MnPdS2 (space group R-3m), (11-20) surface, 4.7 Å film | HSE06 | computed energy band gap 0.0 eV
CoRhNb₂ (space group P4/mmm), neutral Nb vacancy (V_Nb), 32-atom supercell | LDA | density of states within about 0.4 eV of the Fermi energy 0.999 states/eV per atom
silver indium ditelluride (AgInTe₂) (space group I-42d), Y at the Ag position (Y_Ag), sublattice concentration 1/8 | HSE06 (remark: doubtful) | substitutional energy -0.3 eV
CdLiCsO₂ (space group P-1), (010) facet, 22.5 Å thick | HSEsol | ionization potential 4.4 eV
AlTlFr₂F₆ (space group Fm-3m) | r2SCAN | computed maximum gap around the Fermi energy 6.056 eV | computed energy separation between the highest filled and lowest empty states 6.056 eV
Zn₆SeTe₅ (space group Pm), neutral Zn antisite on the Te site (Zn_Te) (site 5 of 5), 24-atom supercell, referenced to the pure elements | TPSS (remark: doubtful: it includes the strain energy of another functional's geometry) | formation energy E_f 3.2 eV
HfZr2C3, (10-10) film, about 11 Å thick ({211} on the underlying cubic axes), with Si for the outermost C | HSE06 | electron work function 4.2 eV
CuLa₂SbS₅ (space group Ima2), Bi at the Sb position (Bi_Sb), sublattice concentration 1/4 | PET-OMat-S+D3(BJ) (machine-learned potential) | substitutional energy 0.0 eV
AgPd₈Fe₂ (space group C2/m), (100) facet, 13.2 Å thick | r2SCAN | electron work function 4.5 eV
MgZr2Ti (space group P4/mmm), (110) surface, 8.5 Å film | HSE06 | electron work function 3.7 eV
InGa3TeSe3 (space group P1) | HSE06+D3(BJ) | computed maximum gap around the Fermi energy 1.344 eV | computed energy separation between the highest filled and lowest empty states 1.344 eV
RhFe₅ (space group C2/m), (100) facet, 17.2 Å thick | PBEsol | surface energy per unit area 2.8 J/m²